Computed values

an adlayer of atomic F on Ni/Si-terminated NiSi(010) (axes b < a < c), 1.16 nm² cell by RPBE//rev-vdW-DF2 (remark: not checked against measurements) => E<sub>form</sub> per adsorbate (mean, 0.9 nm⁻², F<sub>2</sub>(g) reference) -4.01 eV, E<sub>form</sub> per adsorbate (mean, 3.5 nm⁻², F<sub>2</sub>(g) reference) -3.99 eV, E<sub>form</sub> per adsorbate (mean, 6.9 nm⁻², F<sub>2</sub>(g) reference) -3.95 eV
an adlayer of CH3O on N/Ti-terminated TiN(100), 1.07 nm² cell by optB88-vdW//rev-vdW-DF2 (remark: not checked against measurements) => coverage-dependent average formation energy per adsorbate, θ = 0.9 nm⁻², relative to CH<sub>4</sub>, H<sub>2</sub>O and H<sub>2</sub> in the gas phase -0.19 eV, coverage-dependent average formation energy per adsorbate, θ = 1.9 nm⁻², relative to CH<sub>4</sub>, H<sub>2</sub>O and H<sub>2</sub> in the gas phase -0.22 eV, coverage-dependent average formation energy per adsorbate, θ = 3.7 nm⁻², relative to CH<sub>4</sub>, H<sub>2</sub>O and H<sub>2</sub> in the gas phase -0.26 eV, coverage-dependent average formation energy per adsorbate, θ = 5.6 nm⁻², relative to CH<sub>4</sub>, H<sub>2</sub>O and H<sub>2</sub> in the gas phase -0.27 eV, coverage-dependent average formation energy per adsorbate, θ = 6.5 nm⁻², relative to CH<sub>4</sub>, H<sub>2</sub>O and H<sub>2</sub> in the gas phase -0.27 eV, coverage-dependent average formation energy per adsorbate, θ = 8.4 nm⁻², relative to CH<sub>4</sub>, H<sub>2</sub>O and H<sub>2</sub> in the gas phase -0.21 eV
NH<sub>2</sub>/HfN(100), Hf/N-terminated surface, 1.03 nm² cell by optB88-vdW//rev-vdW-DF2 (remark: not checked against measurements; the program warned about an electronic state) => ΔE<sub>f</sub> per adsorbate at 1.0 nm^-2 vs. NH<sub>3</sub>(g) and H<sub>2</sub>(g), mean -1.25 eV, ΔE<sub>f</sub> per adsorbate at 7.8 nm^-2 vs. NH<sub>3</sub>(g) and H<sub>2</sub>(g), mean -1.40 eV, ΔE<sub>f</sub> per adsorbate at 9.7 nm^-2 vs. NH<sub>3</sub>(g) and H<sub>2</sub>(g), mean -1.34 eV, ΔE<sub>f</sub> per adsorbate at 11.7 nm^-2 vs. NH<sub>3</sub>(g) and H<sub>2</sub>(g), mean -1.21 eV
adlayer of Me-amd on Ni-terminated δ-Ni2Si(100) (axes b < a < c), 1.57 nm² cell, Me-amd: N,N'-dimethylacetamidinate by r²SCAN+rVV10//rev-vdW-DF2 (remark: not checked against measurements; the surface itself rearranges; a forced packing, past saturation) => coverage-dependent average formation energy per adsorbate, θ = 4.5 nm⁻², relative to CH<sub>4</sub>, NH<sub>3</sub> and H<sub>2</sub> in the gas phase 4.43 eV, coverage-dependent average formation energy per adsorbate, θ = 5.1 nm⁻², relative to CH<sub>4</sub>, NH<sub>3</sub> and H<sub>2</sub> in the gas phase 5.16 eV
CH<sub>3</sub>C/CoSi<sub>2</sub>(110), Co/Si-terminated surface, 1.21 nm² cell by rev-vdW-DF2 (remark: not checked against measurements) => ΔE<sub>f</sub> per adsorbate at 0.8 nm^-2 vs. CH<sub>4</sub>(g) and H<sub>2</sub>(g), mean 1.62 eV, ΔE<sub>f</sub> per adsorbate at 3.3 nm^-2 vs. CH<sub>4</sub>(g) and H<sub>2</sub>(g), mean 1.81 eV, ΔE<sub>f</sub> per adsorbate at 4.9 nm^-2 vs. CH<sub>4</sub>(g) and H<sub>2</sub>(g), mean 1.87 eV, ΔE<sub>f</sub> per adsorbate at 6.6 nm^-2 vs. CH<sub>4</sub>(g) and H<sub>2</sub>(g), mean 1.91 eV
layer of adsorbed C<sub>2</sub>H<sub>5</sub> on aluminum-terminated Al<sub>3</sub>Ti (110), 1.4 nm² cell by rev-vdW-DF2 (remark: not checked against measurements; the surface itself rearranges; may be far too high, as forms that rebuild the surface were set aside) => ΔE<sub>f</sub> per adsorbate at 8.6 nm^-2 vs. CH<sub>4</sub>(g) and H<sub>2</sub>(g), mean 1.59 eV
atomic Si adsorbed on Si-terminated TaSi<sub>2</sub>(10-12), 1.53 nm² cell by RPBE//rev-vdW-DF2 (remark: not checked against measurements; the surface itself rearranges; at best metastable in rev-vdW-DF2) => ΔE<sub>f</sub> per adsorbate at 15.7 nm^-2 vs. SiH<sub>4</sub>(g) and H<sub>2</sub>(g), mean 0.14 eV
layer of adsorbed CHC on aluminum-terminated RuAl (100), 1.07 nm² cell by RPBE//rev-vdW-DF2 (remark: not checked against measurements) => ΔE<sub>f</sub> per adsorbate at 0.9 nm^-2 vs. CH<sub>4</sub>(g) and H<sub>2</sub>(g), mean 3.94 eV, ΔE<sub>f</sub> per adsorbate at 1.9 nm^-2 vs. CH<sub>4</sub>(g) and H<sub>2</sub>(g), mean 3.94 eV, ΔE<sub>f</sub> per adsorbate at 3.7 nm^-2 vs. CH<sub>4</sub>(g) and H<sub>2</sub>(g), mean 4.00 eV, ΔE<sub>f</sub> per adsorbate at 5.6 nm^-2 vs. CH<sub>4</sub>(g) and H<sub>2</sub>(g), mean 4.08 eV, ΔE<sub>f</sub> per adsorbate at 7.4 nm^-2 vs. CH<sub>4</sub>(g) and H<sub>2</sub>(g), mean 4.15 eV, ΔE<sub>f</sub> per adsorbate at 8.4 nm^-2 vs. CH<sub>4</sub>(g) and H<sub>2</sub>(g), mean 4.24 eV
layer of Rh adatoms on the (110) surface of RhAl with mixed Al-Rh termination, 1.01 nm² cell by rev-vdW-DF2 (remark: not checked against measurements) => ΔE<sub>f</sub> per adsorbate at 1.0 nm^-2 vs. Rh(s), mean 1.04 eV, ΔE<sub>f</sub> per adsorbate at 15.8 nm^-2 vs. Rh(s), mean 0.24 eV
an adlayer of CH3O on Ru(10-15), 1.35 nm² cell by rev-vdW-DF2 => coverage-dependent average formation energy per adsorbate, θ = 10.3 nm⁻², relative to CH<sub>4</sub>, H<sub>2</sub>O and H<sub>2</sub> in the gas phase 0.72 eV, coverage-dependent average formation energy per adsorbate, θ = 11.1 nm⁻², relative to CH<sub>4</sub>, H<sub>2</sub>O and H<sub>2</sub> in the gas phase 0.86 eV
layer of C adatoms on the (211) surface of Rh, 1.07 nm² cell by rev-vdW-DF2 (remark: the surface itself rearranges; lies above a mixture of thinner and denser layers in rev-vdW-DF2) => ΔE<sub>f</sub> per adsorbate at 15.0 nm^-2 vs. CH<sub>4</sub>(g) and H<sub>2</sub>(g), mean 2.00 eV
adlayer of atomic Si on Mo/Si-terminated tetragonal MoSi2(110), 1.25 nm² cell by RPBE//rev-vdW-DF2 (remark: not checked against measurements) => ΔE<sub>f</sub> per adsorbate at 0.8 nm^-2 vs. SiH<sub>4</sub>(g) and H<sub>2</sub>(g), mean -0.25 eV, ΔE<sub>f</sub> per adsorbate at 2.4 nm^-2 vs. SiH<sub>4</sub>(g) and H<sub>2</sub>(g), mean -0.27 eV, ΔE<sub>f</sub> per adsorbate at 11.2 nm^-2 vs. SiH<sub>4</sub>(g) and H<sub>2</sub>(g), mean -0.16 eV, ΔE<sub>f</sub> per adsorbate at 13.6 nm^-2 vs. SiH<sub>4</sub>(g) and H<sub>2</sub>(g), mean -0.15 eV
adlayer of atomic Si on Si-terminated TiSi(210) (axes b < c < a), 0.97 nm² cell by rev-vdW-DF2 (remark: not checked against measurements; lies above a mixture of thinner and denser layers in rev-vdW-DF2) => ΔE<sub>f</sub> per adsorbate at 4.1 nm^-2 vs. SiH<sub>4</sub>(g) and H<sub>2</sub>(g), mean -0.22 eV, ΔE<sub>f</sub> per adsorbate at 6.2 nm^-2 vs. SiH<sub>4</sub>(g) and H<sub>2</sub>(g), mean -0.20 eV, ΔE<sub>f</sub> per adsorbate at 8.2 nm^-2 vs. SiH<sub>4</sub>(g) and H<sub>2</sub>(g), mean -0.19 eV, ΔE<sub>f</sub> per adsorbate at 10.3 nm^-2 vs. SiH<sub>4</sub>(g) and H<sub>2</sub>(g), mean -0.24 eV, ΔE<sub>f</sub> per adsorbate at 12.3 nm^-2 vs. SiH<sub>4</sub>(g) and H<sub>2</sub>(g), mean -0.23 eV
adlayer of acac on Sc/Si-terminated ScSi(010) (axes c < a < b), 1.6 nm² cell, acac: acetylacetonate by r²SCAN+rVV10//rev-vdW-DF2 (remark: not checked against measurements; the program warned about an electronic state) => coverage-dependent average formation energy per adsorbate, θ = 3.8 nm⁻², relative to CH<sub>4</sub>, H<sub>2</sub>O and H<sub>2</sub> in the gas phase 3.12 eV
CH<sub>3</sub>C adlayer on the Si/Ti-terminated C54-TiSi<sub>2</sub>(131) surface (a < b < c), 1.11 nm² cell by RPBE//rev-vdW-DF2 (remark: not checked against measurements) => ΔE<sub>f</sub> per adsorbate at 0.9 nm^-2 vs. CH<sub>4</sub>(g) and H<sub>2</sub>(g), mean 2.07 eV, ΔE<sub>f</sub> per adsorbate at 1.8 nm^-2 vs. CH<sub>4</sub>(g) and H<sub>2</sub>(g), mean 2.08 eV, ΔE<sub>f</sub> per adsorbate at 2.7 nm^-2 vs. CH<sub>4</sub>(g) and H<sub>2</sub>(g), mean 2.14 eV, ΔE<sub>f</sub> per adsorbate at 3.6 nm^-2 vs. CH<sub>4</sub>(g) and H<sub>2</sub>(g), mean 2.14 eV, ΔE<sub>f</sub> per adsorbate at 5.4 nm^-2 vs. CH<sub>4</sub>(g) and H<sub>2</sub>(g), mean 2.26 eV, ΔE<sub>f</sub> per adsorbate at 7.2 nm^-2 vs. CH<sub>4</sub>(g) and H<sub>2</sub>(g), mean 2.42 eV
layer of Al adatoms on the (111) surface of Pt, 1.29 nm² cell by r²SCAN+rVV10//rev-vdW-DF2 (remark: not checked against measurements) => ΔE<sub>f</sub> per adsorbate at 14.8 nm^-2 vs. Al(s), mean -1.18 eV, ΔE<sub>f</sub> per adsorbate at 15.5 nm^-2 vs. Al(s), mean -1.01 eV